DFT results

Si(111), with one OH on each top Si atom, etch step (*Si)3Si(OH) + HF(g) → (*Si)3SiF + H2O(g) (HF replacing OH), lateral cell area of 1.15 nm² / ωB97M-V//r2SCAN+rVV10 with a CCSD(T) cluster correction (remark: not checked against measurements) / adsorption energy of the unreacted molecule (negative = exothermic) -0.66 eV / reaction energy at infinite separation of both reactants and products -0.27 eV / reaction energy to the adsorbed products, referenced to the separated reactants, excluding desorption -0.56 eV / desorption energy (E<sub>des</sub>) of the gas-phase product 0.29 eV
α-cristobalite SiO2(101) with 4.9 single silanols per nm², reaction O-SiMe3* + H2O2 → O-SiMe2(OMe)* + H2O (oxidant's insertion; following O-H* + SiMe3(NMe2) → O-SiMe3* + HNMe2; the grafted Si is bonded to one O of the surface), 1.63 nm² cell / ωB97M-V//r2SCAN+rVV10 with a CCSD(T) cluster correction (remark: not checked against measurements) / precursor-state adsorption energy before reaction (negative = bound) -0.67 eV / E<sub>rxn</sub> (separated products vs. separated reactants) -3.72 eV / reaction energy to the adsorbed product state, referenced to the separated reactants, before desorption -4.37 eV / E<sub>des</sub> of the gaseous product 0.65 eV